* Cl6IrKRb2 (I4/m, No. 87): PET-MAD-S 1.6 (machine-learned potential) (remark: without LO-TO splitting) highest zone-center phonon frequency 338 cm⁻¹
* MgPd2Pt (P4/mmm, No. 123), +1% equibiaxial strain in (001): PET-OMat-S (machine-learned potential) (remark: without LO-TO splitting) highest zone-center phonon frequency 257 cm⁻¹
* Al4CO4 (Cmc21, No. 36), ε = +2.25% along [001], all other strain components zero: PBEsol (remark: without LO-TO splitting) highest zone-center phonon frequency 873 cm⁻¹
* AsBaSn (P21/m, No. 11): PBEsol (remark: doubtful: it relaxed to a cell whose proportions differ from the given one's by over 8%; without LO-TO splitting) highest zone-center phonon frequency 185 cm⁻¹